Computed values

Calculations on a shorted capacitor of polar (Pca21) Hf0.5Zr0.5O2 (001) on Ti-ended TiN(111) and under Al(111) (8 cation planes thick, ordered alloy, rock-salt TiN and fcc Al strained to fit the film, abrupt single-domain model, polarization counted from cubic fluorite) with r2SCAN+rVV10 (remark: not checked against measurements; the top electrode is strained by up to 6.9%; an electrode reconstructed) yield a Δ[(φn,top + φn,bottom)/2] between polarization states (up − down) of 0.56 eV, an energy difference between the two polarisation directions (upward minus downward) of -0.44 J/m² and a top-electrode voltage that equalises the energies of the two polarisation states (to first order) of 0.42 V.
With G0W0@ωB97X-D3(BJ)//ωB97X-D3(BJ), we obtain for gaseous Mo(vinyl)F5 (name: pentafluoro(vinyl)molybdenum) (remark: not checked against measurements) a BE of occupied level 7 (levels counted from the highest, degeneracies grouped) of 15.8 eV, a BE of occupied level 8 (levels counted from the highest, degeneracies grouped) of 15.9 eV, a BE of occupied level 9 (levels counted from the highest, degeneracies grouped) of 16.1 eV, a BE of occupied level 10 (levels counted from the highest, degeneracies grouped) of 16.9 eV, a BE of occupied level 11 (levels counted from the highest, degeneracies grouped) of 17.4 eV and a BE of occupied level 12 (levels counted from the highest, degeneracies grouped) of 17.7 eV.
With r2SCAN+rVV10, we obtain for the etch step *Ga + *NH2 + HF(g) → *Ga-F + NH3(g) (HF turning NH2 into NH3; once the site has reacted with 1 HF) on GaN(10-10) with all outermost Ga and N atoms singly capped by F and H respectively (0.99 nm² cell) (remark: not checked against measurements; a higher saddle may lie on the way; the saddle covers only a later part of the step; the saddle covers only part of the step) a reverse activation barrier with respect to the adsorbed final state of 1.27 eV.
With harmonic transition-state theory on optB88-vdW//rev-vdW-DF2, we obtain for the reaction CH2CCHNH* → CH2CCHN* + H* on Al/Cu-terminated θ-CuAl2(101) (remark: the same calculation in rev-vdW-DF2 missed its lab check on barriers) a log10(k1/s⁻¹), forward step, T = 200 °C of -5.4, a log10(k1/s⁻¹), forward step, T = 300 °C of -2.2 and a log10(k1/s⁻¹), forward step, T = 400 °C of 0.2.